formula; symmetry; case; functional; volume per atom [A^3/atom]
La3Cu3Bi4; I-43d; -; r2SCAN meta-GGA; 26
trigonal Al16Hf15SrTi16; P-3m1, no. 164; no spin; r2SCAN meta-GGA; 18
triclinic AgHg7In32Se24; P1, no. 1; -; r²SCAN+rVV10; 28
monoclinic B8Pd15Ru; Cm, no. 8; -; r2SCAN meta-GGA; 13